Simulation summary

| crystal | space group | system | theory | remark | result |
|---|---|---|---|---|---|
| native copper oxide modeled as Cu2O(100) with 5.6 bridging OH nm⁻² | - | reaction BuSH → SBu* + H* (by S-H scission; BuSH = butanethiol), 10 Pa gas pressure, 1.43 nm² cell | transition-state theory on optB88-vdW//r²SCAN+rVV10 | r2SCAN+rVV10 missed its lab check on sticking probabilities; the product can fall back, so it assumes a further step that takes 1 s; with estimated vibrations | common logarithm of the net per-site reaction rate in s⁻¹ at 150 °C, competition from other reactions ignored 1.0; common logarithm of the net per-site reaction rate in s⁻¹ at 250 °C, competition from other reactions ignored 0.7; common logarithm of the net per-site reaction rate in s⁻¹ at 350 °C, competition from other reactions ignored -0.4; common logarithm of the net per-site reaction rate in s⁻¹ at 450 °C, competition from other reactions ignored -2.2 |
| SiH3Cl adsorbed on Si-terminated IrSi(011) (axes b < a < c) | - | - | optB88-vdW//rev-vdW-DF2 | the same calculation in rev-vdW-DF2 missed its lab check; some starts fell apart, so it may be short-lived | adsorption energy (negative values indicate binding) -0.43 eV; formation energy referenced to gas-phase SiH4, HCl and H2 -1.21 eV |
| amorphous In-Zn oxide (In:Zn = 2:1) | - | Zn atom (bonded to 4 O; to 5 O without the defect; 2.94 Å from the defect) at interstitial H (charge -1; as a hydroxyl; nearest metals Zn at 2.2 Å, In at 2.6 Å, Zn at 2.9 Å, In at 3.1 Å and In at 3.1 Å) | DFT-r2SCAN | such values missed their lab check; a learned potential made the glass; the structure isn't a minimum in HSE06; it may ionize in a larger cell; metals trap two of the electrons, and in HSE06 such forms are almost never as stable as charge +1; includes a lasting rearrangement of the glass | ⁶⁷Zn quadrupolar coupling constant C_Q -13.8 MHz; asymmetry ηQ of the quadrupole coupling tensor 0.83 |
| single Br-for-Si substitution in the terminating Si plane of Mo3Si(110) | - | off-site relaxation of Br | r²SCAN+rVV10 on rescaled rev-vdW-DF2 geometries | the same calculation in rev-vdW-DF2 missed its lab check on pure metals | E_f(Br_Si) vs. HBr(g) − 0.5 H2(g) and solid Si 0.30 eV; energy of segregation from the corresponding site 3.2 Å deep to this site (negative if favorable) -5.36 eV |
| amorphous In-Ga-O with In:Ga = 1:1 | - | Ga atom (bonded to 5 O; 3.51 Å from the defect) at an O vacancy (charge 0; the missing O was bonded to 3 In and 1 Ga; nearest metals Ga at 1.7 Å, In at 2.0 Å, In at 2.5 Å, In at 2.7 Å and In at 3.2 Å) | DFT-r2SCAN | not checked against measurements; a learned potential made the glass; it may ionize in a larger cell; with the core hole its sign may differ | ΔEB(Ga 1s, initial state) with respect to the pristine-film Ga average -0.05 eV; initial-state Ga 1s core-level binding energy shift relative to the same atom in the defect-free structure -0.01 eV |
| dipolar dissociation (DD) channel e⁻ + RhF2 → F⁻ + [RhF]⁺ + e⁻ (gas phase) | - | - | CCSD(T)//ωB97X-D3(BJ) | not checked against measurements | thermodynamic threshold energy at 0 K 10.25 eV |
| the gas-phase ion-pair formation e⁻ + ZnCl2(NMe3) → ZnCl2⁻ + NMe3⁺ + e⁻ | - | - | r²SCAN-D4//ωB97X-D3(BJ) | not checked against measurements | thermodynamic threshold energy at 0 K 7.35 eV |
| self-supporting (001)-cut sheet of tetragonal anatase (I41/amd) TiO2 made up of 6 layers of cations | - | double-sided adsorption, 6 HF per side per (2×2) cell of 57 Å² | LDA on r²SCAN+rVV10 geometries | not checked against measurements; these methods wrongly put other TiO2 phases below rutile | 0 K formation energy E_f relative to bulk rutile (P42/mnm) and HF(g) -484.2 meV per cation; bulk energy of the corresponding polymorph with respect to rutile (P42/mnm) -35.8 meV per cation |
| clean Si0.5Ge0.5(001)-2×1 | - | band of the rock of AsH2 bonded to Si (one mode per cell) at the reacting site after the step AsH3(g) → AsH2* + H* (at the two atoms of one dimer (bare Si and bare Si)), 2.5 nm² supercell | rev-vdW-DF2 | not checked against measurements; the product may have lower forms | absolute IR intensity A per cell (E-field perpendicular to the surface) 2.9 km/mol |
| Rh | #225 | freestanding 1.21-nm-thick (110)-oriented thin film, 9-layer slab at 300 K, current in the [001] direction | PBEsol on rescaled r²SCAN geometries | not checked against measurements; functionals differ widely on its moments | ballistic conductance per width G/W at -0.2 eV relative to the Fermi level 20.1 G₀/nm; ballistic conductance per width G/W at -0.1 eV relative to the Fermi level 23.0 G₀/nm; ballistic conductance per width G/W at +0.1 eV relative to the Fermi level 25.2 G₀/nm; ballistic conductance per width G/W at +0.2 eV relative to the Fermi level 26.2 G₀/nm |
| the gas-phase dissociation CuCl(PH3)⁺ → Cu(PH3) + Cl⁺ | - | - | ωB97M-V//ωB97X-D3(BJ) | not checked against measurements; the double hybrid and the other functionals disagree | dissociation energy (T = 0 K) 8.75 eV |
| amorphous In-Zn-O with In:Zn = 1:3 | - | In atom (with a share of the trapped electrons; neighbours O at 2.11, 2.12, 2.16, 2.36 and 2.44 Å; nearest metal In at 2.79 Å; 4.25 Å from the defect) at interstitial H (charge -1; as a hydroxyl; nearest metals Zn at 2.4 Å, Zn at 2.5 Å, Zn at 2.6 Å, Zn at 2.6 Å and Zn at 2.7 Å) | HSE06 ΔSCF on r²SCAN geometries | not checked against measurements; a learned potential made the glass; it may ionize in a larger cell; metals trap two of the electrons, and in HSE06 such forms are almost never as stable as charge +1; without the cell's charged background, about 0.2 eV higher per unit of positive charge | indium 3d core-level binding energy minus its mean value in the film without defects -0.57 eV |